| formula | case | method | remark | log₁₀ K_bind (25 °C) | Δ_rG° at 25 °C [kJ mol⁻¹] |
|---|---|---|---|---|---|
| the aqueous equilibrium [Ga(H2O)6]³⁺ + NO3⁻ ⇌ [Ga(NO3)(H2O)5]²⁺ + H2O | ligand, in any protonation state: nitrate | ωB97M-V/SMD//B3LYP-D4 with 12 explicit outer waters | this method missed its lab check; the method's mean absolute error on like measurements is 1.8 log units | -0.9 | 5.1 |